Computed values

* clean (100) facet of the cubic polymorph of TaN (distorted structure), Si atom (bonded to 4 Cl, and to Ta of the surface) of intact adsorbed SiCl4, coverage 0.65 × 10¹⁴ cm⁻²: r²SCAN+rVV10 (remark: the thin slab distorts; the surface is metastable, as it has a lower form; partly dissociated, with a bond stretched by over 18%; at best metastable, as a reacted form is lower) d_min(Si–Cl) 2.07 Å, maximum bond distance r_max(Si–Cl) 2.50 Å, adsorbate–surface Si–Ta bond length 2.80 Å, height above the topmost non-hydrogen atom of the adsorbate-free surface 1.9 Å